Simulation summary

We ran DFT (r2SCAN) on Nb2Ni (C2/m) and found that its atomic volume is 15 Å3/atom.

We ran TASK on a two-dimensional crystal of Ga₂SeTe (Pnma) (N = 2 layers) and found that its E_vac − E_CBM is 3.2 eV.

When an Al dopant on a Si site (Al_Si) in Si₂Y₃ (P4/mbm) (doped with 25% aluminum) is calculated with HSEsol, the density of states N(E) averaged over approximately E_F ± 0.4 eV is 0.613 states/eV per atom.

When a neutral Y self-interstitial (Yᵢ) in GaLa₂NY (P4/mmm) (vs. pure elements, 30 atoms/cell) is calculated with DFT (r2SCAN) (remark: doubtful: the cell's symmetry or starting geometry may have kept it from a lower structure), the ΔE_f is 3.7 eV.

When a Te dopant on a Se site (Te_Se) (site 1 of 2) in a sheet of Sb₂Se₃ (1/18 substitution) is calculated with DFT (PBEsol), the lattice parameter a is 4.146 Å, the b is 12.92 Å, the thickness excluding van der Waals radii is 3.350 Å, the ⟨d_NN⟩ (dopant site, 2-fold coordination) is 2.825 Å and the change in the in-plane area per atom is 0.609 %.

We ran DFT (r2SCAN) on B substituting for C in TiTaAlC (P-6m2) (1 in 8) and found that its substitution energy E_sub is 0.9 eV.

When the (010) surface of BeZnTe2 (Pna21) (16.5 Å film) is calculated with PBEsol+U (remark: doubtful: it includes the strain energy of another functional's geometry), the E_surf is 0.4 J m⁻².

When Ba₄H₃N₃Sr₂ (C2/m) is calculated with PET-OMAD-S (machine-learned potential), the isotropic aggregate V_S is 1.984 km/s and the elastic-constant Debye temperature T_D is 237.0 K.

When a Mn dopant on a Cu site (Mn_Cu) in Al₃Co₂Cu (P4/mmm) (1/4 substitution) is calculated with HSE12s, the density of states N(E) averaged over approximately E_F ± 0.4 eV is 0.183 states/eV per atom.

When a N dopant on an O site (N_O) in F₂O₂U (R3̄m) (1/14 substitution) is calculated with LDA+U, the M_tot per cell is 1 μ_B and the max. atomic spin moment m_s is 0.370 μ_B.

When a Pb dopant on an Ag site (Pb_Ag) (next to 1 Ag, 1 In and 7 La) in Ag₃InLa₃ (P1̄) (1/12 substitution) is calculated with DFT (r2SCAN), the lattice parameter a is 4.654 Å, the b is 6.176 Å, the lattice parameter c is 15.13 Å, the ⟨d_NN⟩ (dopant site, 9-fold coordination) is 3.318 Å and the volume change per atom is 1.359 %.

We ran LAK on AgBaGeMg₂ (I4mm) and found that its density of states N(E) averaged over approximately E_F ± 0.4 eV is 0.417 states/eV per atom.

When the (112̄0) Mg₂SSe₄Zn₃ surface (R3m) (film 6.0 angstroms in thickness) is calculated with EV93, the computed smallest valence-to-conduction band gap at the same k-point is 2.599 eV.

We ran OFR2 on Ni₃P (P1) and found that its density of states N(E) averaged over approximately E_F ± 0.4 eV is 0.647 states/eV per atom.

When Ge₃Ni₄Si₃Sn₂Sr₄ (Cm) is calculated with DFT (LDA) (remark: doubtful: it includes the strain energy of another functional's geometry), the heat of formation is -0.6 eV/atom.

When IrMo₂Pt₅ (Amm2) is calculated with MACE-MPA-0 (machine-learned potential), the isotropic aggregate V_S is 2.514 km/s and the elastic-constant Debye temperature T_D is 339.1 K.